Calculated properties

Calculations on the (001) surface of Li9Bi2Sb (Immm) (14.0 Å film) with HSE06@PBE yield a calculated Eg of 1.28 eV.